First-principles data

compound	system	method	remark	¹¹⁵In isotropic hyperfine constant [MHz]	anisotropic ¹¹⁵In hyperfine interaction constant b (A∥ = a + 2b) [MHz]
bixbyite diindium trioxide	Mg_In-N_O, charge +2, spin 1, on the In site with 6 O at a mean 2.19 Å, about C1 symmetry, nucleus: In with 5 O at 2.09 to 2.19 Å and 1 N at 2.55 Å, 2.55 Å from the atom with the most spin	r²SCAN on HSE06 geometries	the isotropic part lacks core polarization	-22.1	5.64